DFT results

wurtzite Al0.67Sc0.33N with La on 16.7% of the cation sites, (0001) film at +1% biaxial strain, one quasi-random Al24Sc16La8N48 cell
functional: LDA
remark: not checked against measurements
static permittivity perpendicular to c (at fixed strain): 14.03
static permittivity along c (at fixed strain): 18.04

GaN (wurtzite), Lu content 33.3% of cation sites, (0001) film, +1% epitaxial strain, one Ga32Lu16N48 SQS supercell
functional: r2SCAN+rVV10
remark: not checked against measurements
static permittivity perpendicular to c (at fixed strain): 10.68
static permittivity along c (at fixed strain): 13.66

wurtzite AlN with O on 6.25% of the anion sites and compensating vacancies on 2.08% of the cation sites, (0001) film at -3% biaxial strain, Al47N45O3 cell
functional: LDA
remark: not checked against measurements
static permittivity perpendicular to c (at fixed strain): 7.52
static permittivity along c (at fixed strain): 8.97

wurtzite-type Al0.67Sc0.33N with magnesium substituted on 4.17% and hafnium on 4.17% of the cation sites, zero stress, one Al28Sc16Hf2Mg2N48 special quasirandom structure (SQS)
functional: GGA-PBEsol
static permittivity perpendicular to c (at fixed strain): 10.17
static permittivity along c (at fixed strain): 14.81